DFT results

## B2 BaSe
r²SCAN results
electron effective mass m*: 0.36 m_e

## barium lead zirconium oxide BaPbZr2O6 (No. 38), lattice parameters set to BaPbTi2O6 values
revTPSS results
electron effective mass m*: 0.72 m_e

## Na2SSe3Ta2 (No. 156), (0001) in-plane biaxial strain of +2%
LDA results
electron effective mass m*: 0.51 m_e

## ScAgCr2O8 (I-4m2)
PBEsol results
electron effective mass m*: 1.29 m_e

## C10H24Cu2N4O8 (No. 2), at p = 2 GPa
LDA results
remark: not the ground state; doubtful
electron effective mass m*: 2.91 m_e

## Ga2GeIn2MgO8 (No. 8)
r²SCAN results
electron effective mass m*: 0.95 m_e

## monoclinic O2Zr (No. 14), +2.25% [100]/[010] shear strain
mBJ results
electron effective mass m*: 1.84 m_e

## α-B (No. 166), +2.4% biaxial strain parallel to (11-20), zero out-of-plane strain
GLLB-SC results
electron effective mass m*: 0.55 m_e
experiment: unstrained B (β-rhombohedral, R-3m): electron mass = 4.5 m_e

## potassium thallium oxide KTlO (No. 12), uniaxially strained by +1.6% along [100], zero transverse strain
GLLB-SC results
electron effective mass m*: 0.50 m_e

## LiNbRhTl (F-43m)
EV93 results
electron effective mass m*: 0.36 m_e

## PtN2 (Pa-3)
N12 results
electron effective mass m*: 0.64 m_e

## rocksalt OSr, (110) in-plane biaxial strain of +3%
TASK results
electron effective mass m*: 0.55 m_e
experiment: unstrained OSr (Fm-3m): electron mass = 0.77 m_e (polaron, Hall mobility)